PBEsol on HSE06 geometries predicts that Nb on Hf's site next to interstitial F in monoclinic HfO2 (space group P21/c) (charge -1, spin 1/2, about C1 symmetry, nucleus: Hf with 7 O at 2.04 to 2.26 Å, 3.44 Å from the atom with the most spin) has an atomic spin population (Voronoi partitioning) of 0.008 electrons.

DD-PBE0 on HSE06 geometries predicts that Te on Si's site next to Zn on Si's site in diamond cubic Si (space group Fd-3m) (charge +1, spin 1/2, about Cs symmetry, nucleus: Te with 3 Si at 2.58 to 2.59 Å and 1 Zn at 2.69 Å, part of the defect, 3.94 Å from the atom with the most spin) (remark: probably depends on the cell's size) has an atomic spin population (Voronoi partitioning) of 0.004 electrons.